At the GGA-PBEsol level, neutral In on the Au site in Sn₆InCu₃Au₂ in R3̄ (simulation box of 24 atoms) shows a density of electronic states g(E) within roughly 0.4 eV on either side of the Fermi level of 0.390 states/eV per atom.
At the optB88-vdW level, neutral H at an interstitial site in Nb₂TaV₂C₅ in C2/m (supercell size: 30 atoms, reference: pure elements) (remark: doubtful: it includes the strain energy of another functional's geometry) shows a formation enthalpy of 1.71 eV.
At the HSE level, Zr substituting for Hf (14-fold site) in Hf3Ru4Al in R-3m (1 in 12) shows a density of electronic states g(E) within roughly 0.4 eV on either side of the Fermi level of 0.311 states/eV per atom.
At the r2SCAN+rVV10 level, a neutral Ir vacancy in IrCo2Ni in I-4m2 (32-atom cell) shows a density of electronic states g(E) within roughly 0.4 eV on either side of the Fermi level of 0.831 states/eV per atom, a spin polarization ratio near the Fermi energy of -51.84 %, a total magnetic moment per cell of 43.89 Bohr magnetons and a largest atomic spin magnetic moment of 2.139 Bohr magnetons.
According to LDA, an As substitutional on Cd in wurtz-stannite CdAg₂SiS₄ (on 1 of 4 sublattice sites) has a total magnetic moment per cell of 1 Bohr magnetons and a largest atomic spin magnetic moment of 0.550 Bohr magnetons.
At the rVV10 level, V₂ZrTe₆ in C2/m shows a formation energy of -0.42 eV per atom.
At the r²SCAN level, a Hf substitutional on Zr (3-fold site) in WZrN₂ in P6̄ (dopant: Hf, 16.7%) shows an a-axis length of 5.268 Å, a unit-cell edge length c of 5.860 Å and a relative change in volume per atom of -0.258 %.
According to HSE, the (110) surface of Zr3GaN in Cmcm (6.4 Å film) has a computed VBM–CBM gap of 0.00 eV.
At the SCAN+rVV10 level, a Se substitutional on O (3-fold site) in SnMn₂ZnO₆ in R3 (on 1 of 24 sublattice sites) shows a total magnetic moment per cell of 32 Bohr magnetons and a largest atomic spin magnetic moment of 3.995 Bohr magnetons.
According to GGA-PBEsol, Al₄InPSb₄ in I4̄ has an elastic stiffness constant C13 of 43.07 GPa, an elastic stiffness constant C33 of 84.45 GPa, an elastic stiffness constant C44 of 37.98 GPa, a Voigt-Reuss-Hill Poisson ratio ν_VRH of 0.278, a H_V (empirical estimate) of 4.473 GPa and a longitudinal wave velocity of the polycrystalline aggregate of 4.679 km/s.
At the HSE level, neutral Sb on the Sc site in Pd₆ScSb in P4/mmm (supercell size: 32 atoms, reference: pure elements) (remark: doubtful: it includes the strain energy of another functional's geometry) shows a formation enthalpy of 1.85 eV.
According to optB88-vdW, the (110) surface of HfIrSn in F-43m (4.5 Å film) has an E_vac − E_F of 4.20 eV.